r2SCAN (VASP) predicts that Pb on Ag's site at the coherent twin boundary on (111) in Ag (space group Fm-3m) has a Bader charge of Pb (on the site nearest the fault plane) of 0.2 e, a shortest Pb-Ag distance (on the site nearest the fault plane) of 2.968 Å, a displacement of Pb off its site (on the site nearest the fault plane) of 0.00 Å, a Bader charge of Pb (far from the fault) of 0.2 e, a shortest Pb-Ag distance (far from the fault) of 2.968 Å and a displacement of Pb off its site (far from the fault) of 0.00 Å.

r2SCAN+rVV10 gives one Pb atom on free-standing monolayer 1T-SnS2 with two S vacancies, one in each face and as close as they can be (where it lands) a Bader charge of Pb of 0.90 e, a Hirshfeld moment of Pb of 0.00 μB, a net spin moment of 0.0 μB, a shortest Pb-S distance of 2.70 Å and a shortest Pb-Sn distance of 3.03 Å.